Calculated properties

PdCo (P-6m2, #187) by revPBE → N(E) within ~0.2 eV of E_F 0.987 states/eV per atom, average v_F 3.454 10⁵ m/s, spin polarization near the Fermi level -73.49 %, highest spin magnetic moment among all atomic sites 1.979 μ_B; vs experiment: PdCo (phase not stated): ordered moment = 2 μB (for Co, neutron diffraction)
Co11Ti5 (P4mm, #99) by PET-OMat-S (machine-learned potential) → incompressibility 166 GPa
WTe2, sheet, on the lattice of SnTe2 by PW91 (remark: doubtful: the average over energy may be far from the value at the Fermi level itself, and can even change the other way) → N(E) within ~0.2 eV of E_F 1.009 states/eV per atom
W3Nb2 (Fmmm, #69), ε_biax = -1.5% in the (001) plane by PBEsol → largest W–ligand distance in the first coordination shell 3.213 Å, out-of-plane strain normal to (001) 1.485 %